Computed values

Compound; Symmetry; Case; Method; Remark; Result
BeH2; I-42d; -3.6% uniaxial strain along [100], other dimensions held; HSE06 hybrid DFT; -; calculated band gap 5.73 eV
BaSr3Br4I4; I4mm; -; r2SCAN meta-GGA; -; highest zone-centre vibration of the computed cell 150.2 cm⁻¹
ScHfRuCo; F-43m; -; DFT (PBEsol); -; formation energy -0.55 eV/atom
AlBaSiF; P4/nmm, #129; -; r2SCAN meta-GGA; -; volume 21.8 Å³/atom
Li₂SiSe₃; Cc, #9; -; SevenNet-l3i5 (machine-learned potential); without LO-TO splitting; highest zone-center phonon 461 cm-1
Ni₅Mn; P-6m2, #187; -; HSE06 hybrid DFT; -; calculated band gap 0.00 eV
CuPtMo₂; Pmm2, #25; -; PBEsol+DMFT; -; "largest lasting moment of a d shell in the paramagnet 0.121 μB; largest instantaneous moment of a d shell 1.760 μB; mass enhancement of the quasiparticles 1.098"
Co₂CaSiGe; I4mm, #107; -; HSE06 hybrid DFT; -; "density of states within about 0.2 eV of the Fermi level 0.216 states/eV per atom; shear modulus (Hill average) 84.92 GPa; Young's modulus (Hill average) 203.1 GPa; elastic constant C11 254.4 GPa; elastic constant C12 53.22 GPa; elastic constant C13 62.17 GPa"
Pt3O8; R-3; -; LAK; -; density of states within about 0.4 eV of the Fermi level 0.589 states/eV per atom
ordered Cs₂AuSb₀.₅P₀.₅; Amm2, #38; -; DFT (PBEsol); doubtful; "mean electronic relative permittivity 7.410; long-wavelength refractive index (mean over directions) 2.722"
CsCl-type ZnLu; -; -; PET-OMAD-S (machine-learned potential); -; "longitudinal speed of sound in a polycrystal 3.521 km/s; transverse speed of sound in a polycrystal 1.933 km/s; elastic Debye temperature 236.0 K"
ZnTiN₂ (zinc titanium nitride); I-42d, #122; -; DFT (PBEsol); -; "lowest optical phonon at the zone centre (negative if imaginary) 151.6 cm⁻¹; mean electronic relative permittivity 8.173; long-wavelength refractive index (mean over directions) 2.859; birefringence (extraordinary less ordinary index) 0.096"
Al₂PtNi; P4/mmm, #123; -0.8% uniaxial deformation along [001]; rVV10; -; "density of states within about 0.2 eV of the Fermi level 0.427 states/eV per atom; mean Fermi velocity 6.567 10⁵ m/s; energy relative to the unstrained cell 0.216 meV/atom; uniaxial stress, positive in tension -0.557 GPa"
NbRb₃SeTe₃; R3m, #160; -; GW (G0W0@r²SCAN); -; calculated band gap 2.65 eV
D03 Ta3W; Fm-3m; -; DFT (PBEsol); without LO-TO splitting; highest zone-center phonon 184 cm-1
Nb₅V; Cmmm, #65; under 7.5 GPa; MACE-MPA-0 (machine-learned potential); -; lowest optical phonon at the zone centre (negative if imaginary) 120.5 cm⁻¹